First-principles data

When orthorhombic SrPtIn4 in Cmcm, no. 63 is calculated with r2SCAN, the heat of formation is -0.6 eV atom⁻¹.
When orthorhombic Nb2Rh3Ir3 in Pmmm, no. 47 is calculated with r2SCAN, the heat of formation is -0.6 eV atom⁻¹.
When La2YZrO in P4/mmm is calculated with r2SCAN+rVV10, the heat of formation is -1.2 eV atom⁻¹.
When monoclinic Y3Cu2In4 in C2/m, no. 12 is calculated with r2SCAN, the heat of formation is -0.5 eV atom⁻¹.